Simulation summary

* As<sub>6</sub>BiK<sub>3</sub>Se<sub>12</sub> (P-3), neutral interstitial H atom (H<sub>i</sub>), 44-atom host supercell, chemical potentials taken from the elemental phases: AM05 (remark: doubtful: it includes the strain energy of another functional's geometry) formation energy 1.23 eV
* Pb<sub>6</sub>Se<sub>3</sub>Sn<sub>2</sub>Te<sub>5</sub> (Amm2), neutral native Pb interstitial (Pb<sub>i</sub>), 32-atom host supercell, chemical potentials taken from the elemental phases: GGA-PBEsol formation energy 2.33 eV